First-principles data

Formula & System & Theory & Remark & E(pre-reaction complex) − E(empty glass) − E(free molecule) [eV] \\
\hline
hydrogenated amorphous silicon carbon nitride (SiCN:H) with 39 at.% H (model composition Si$_{36}$N$_{22}$C$_{28}$H$_{54}$) & reaction Si-H + NH3 → Si-NH2 + H2 of one molecule with one Si-H bond, one site selected for low TS energy, d(Si–H) = 1.5 Å, attacked Si with 2 H, 1 N and 1 C neighbors, leaving H with 1 Si & r2SCAN on r2SCAN+rVV10 geometries & not checked against measurements; the glass is a bond-switching model & -0.21 \\
porous OSG (SiCOH) with CH3/Si = 2/3 (Si$_{27}$C$_{18}$O$_{45}$H$_{54}$ cell) & reaction Si-CH3 + H2 → Si-H + CH4 of one molecule with one Si-CH3 bond, single typical site: bond length 1.84 Å, Si under attack with 3 O and 1 C neighbors, departing C with 3 H and 1 Si neighbors and angles to the bond of 111°, 111° and 112° & PBE0-D3(BJ) on r2SCAN+rVV10 geometries & not checked against measurements; the glass is a bond-switching model & -0.06 \\
amorphous SiBCN containing 8 atomic percent hydrogen (modeled as Si$_{28}$B$_{24}$N$_{54}$C$_8$H$_{10}$) & reaction Si-N + HF → Si-F + H-N of one molecule with one Si-N bond, at one 1.83 Å bond picked for a low product, with the attacked Si bonded to 3 N and 1 C, and the leaving N to 1 B and 2 Si at angles of 97° and 127° to the bond & r2SCAN+rVV10 & not checked against measurements; the glass is a bond-switching model; this glass's gap and easiest reactions may be those of defects & -0.37 \\
Si$_{28}$B$_6$P$_4$O$_{75}$ model of BPSG with three B and two P for every 14 Si & reaction P=O + NH3 → P(NH2)-OH of one molecule with one P=O bond, one typical site, bond length 1.45 Å, first shell of attacked P: O at 1.45, 1.57, 1.57, 1.60 Å, first shell of double-bonded O: 1 P & rev-vdW-DF2 on r2SCAN+rVV10 geometries & not checked against measurements; the glass is a bond-switching model; other bonds change too & 0.31 \\
fluorosilicate glass (SiOF) with 7% F (modelled as Si36F8O68) & reaction Si-F + NH3 → Si-NH2 + HF of one molecule with one Si-F bond, at one 1.58 Å bond picked for a low product, with the attacked Si bonded to 1 F and 3 O, and the leaving F to 1 Si & r2SCAN+rVV10 & not checked against measurements; the glass is a bond-switching model & -0.36 \\
carbon-doped oxide (SiCOH) with one CH3 for every three Si (amorphous Si$_{30}$C$_{10}$O$_{55}$H$_{30}$ model) & reaction Si-CH3 + H2O → Si-OH + CH4 of one molecule with one Si-CH3 bond, single typical site: bond length 1.83 Å, Si under attack with 3 O and 1 C neighbors, departing C with 3 H and 1 Si neighbors and angles to the bond of 110°, 111° and 111° & PBE0-D3(BJ) on r2SCAN+rVV10 geometries & not checked against measurements; the glass is a bond-switching model & -0.44 \\
hydrogenated amorphous silicon nitride (SiN:H) with 20% H (modelled as Si44N62H26) & reaction Si-H + HBr → Si-Br + H2 of one molecule with one Si-H bond, at one 1.48 Å bond picked for a low transition state, with the attacked Si bonded to H at 1.48, N at 1.74, N at 1.75 and N at 1.78 Å, and the leaving H to 1 Si & PBE0-D3(BJ) on r2SCAN+rVV10 geometries & not checked against measurements; the glass is a bond-switching model & -0.79 \\
phosphosilicate glass with one P to eight Si (modelled as Si32P4O74) & reaction P-O + H2O → P-OH + H-O of one molecule with one P-O bond, at one 1.57 Å bond picked as typical, with the attacked P bonded to 4 O, and the leaving O to 1 P and 1 Si at an angle of 132° to the bond & r2SCAN+rVV10 & not checked against measurements; the glass is a bond-switching model & -0.68 \\
amorphous Hf2Si2O5N2 & reaction Si-N + NH3 → Si-NH2 + H-N of one molecule with one Si-N bond, at one 1.78 Å bond picked for a low transition state, with the attacked Si bonded to 2 O and 2 N, and the leaving N to 1 Si and 3 Hf at angles of 98°, 112° and 136° to the bond & r2SCAN on r2SCAN+rVV10 geometries & not checked against measurements; a learned potential made the glass; other bonds change too; the search is unsure in glasses with a metal & -0.27 \\
silicon-rich amorphous SiN:H containing 13 at.% hydrogen (modeled as Si$_{52}$N$_{56}$H$_{16}$) & reaction Si-N + NH3 → Si-NH2 + H-N of one molecule with one Si-N bond, one typical site, r(Si–N) = 1.71 Å, CN of attacked Si = 1 H + 3 N, CN of leaving N = 3 Si, θ(Si–N–Si) = 115°, 118° from the reacting bond & PBE0-D3(BJ) on r2SCAN+rVV10 geometries & not checked against measurements; the glass is a bond-switching model; other bonds change too; includes a lasting rearrangement of the glass & 0.49 \\
organosilicate glass (SiCOH) with CH3/Si = 1 (Si$_{22}$C$_{22}$O$_{33}$H$_{66}$ model) & reaction Si-CH3 + H2O → Si-OH + CH4 of one molecule with one Si-CH3 bond, one site picked for a low-lying TS, d(Si–C) = 1.84 Å, attacked Si bound to 3 O + 1 C, leaving C to 3 H + 1 Si, ∠Si–C–X = 111°, 111°, 112° & r2SCAN+rVV10 & not checked against measurements; the glass is a bond-switching model & -0.45 \\
hydrogenated amorphous silicon carbide (SiC:H) with 42% H (modelled as Si40C44H60) & reaction Si-H + H2O → Si-OH + H2 of one molecule with one Si-H bond, at one 1.48 Å bond picked as typical, with the attacked Si bonded to H at 1.48, C at 1.87, C at 1.89 and C at 1.90 Å, and the leaving H to 1 Si & PBE0-D3(BJ) on r2SCAN+rVV10 geometries & not checked against measurements; the glass is a bond-switching model & -0.31 \\